Calculated properties

r²SCAN gives Cu at the Σ5 (001) twist grain boundary in bcc Mo (substituting for Mo 1.4 Å from the boundary plane, one solute atom per 0.99 nm²) (remark: this method missed its lab check) a segregation energy from a substitutional site in bulk Mo (negative if bound) of -0.51 eV.

r²SCAN predicts that Mg segregant at the Ti-terminated Mo(110)/TiN(111) coincidence interface (one solute atom per 0.98 nm², matched at 14:13 surface cells, rotated by 0.8°, TiN strained by 0.2% and -2.7%) (remark: not checked against measurements; an idealized interface, with no sites tried inside the TiN) has a segregation energy from a substitutional site in bulk Mo (negative if bound) (most stable site) of -0.04 eV.